First-principles data

Task: estimate the r2SCAN+rVV10 result for C3H6BiN9O [P21/c, No. 14].
Answer: χ (monolayer) 2.36 eV, monolayer thickness between outermost atomic centers 11.86 Å, interlayer d-spacing of the bulk 12.71 Å and shortest distance between atoms in adjacent layers 2.44 Å

Q: What does r2SCAN+rVV10 give for the silver mercury iodide AgHgI2 [P-1, No. 2]?
A: The χ (monolayer) is 4.03 eV, the monolayer thickness between outermost atomic centers is 5.61 Å, the interlayer d-spacing of the bulk is 7.31 Å and the shortest distance between atoms in adjacent layers is 3.95 Å.

Task: estimate the r2SCAN+rVV10 result for the lithium lead neptunium oxide Li2Pb2NpO6 [P-3, No. 147].
Answer: χ (monolayer) 2.54 eV, net moment μ_net of the free-standing layer 1 μB per formula unit, monolayer thickness between outermost atomic centers 4.95 Å, monolayer strain on release from the crystal -0.5 %, interlayer d-spacing of the bulk 7.00 Å and shortest distance between atoms in adjacent layers 3.72 Å

Task: estimate the r2SCAN+rVV10 result for the hafnium zirconium selenide HfZr2Se6 [P-31m, No. 162].
Answer: χ (monolayer) 5.10 eV, monolayer thickness between outermost atomic centers 3.13 Å, monolayer strain on release from the crystal 0.0 %, interlayer d-spacing of the bulk 6.19 Å and shortest distance between atoms in adjacent layers 3.75 Å